Computed values

r²SCAN predicts that Ta3V2Mo3 (space group Immm) has a nearest-neighbour V–Mo distance of 2.55 angstrom, a nearest-neighbour Ta–V distance of 2.74 angstrom and a nearest-neighbour Ta–Mo distance of 2.76 angstrom. r²SCAN predicts that NaBaIrF6 (space group P312) has an electric field gradient Vzz at Na of 0.50 ×10²¹ V/m², a Na quadrupolar asymmetry parameter ηQ of 0.00, an absolute value of the nuclear quadrupole coupling constant of sodium of 1.25 MHz, a highest zero-field quadrupole resonance frequency of the Na nuclei of 0.625 MHz, an electric field gradient Vzz at Ba of -7.14 ×10²¹ V/m² and a Ba quadrupolar asymmetry parameter ηQ of 0.00.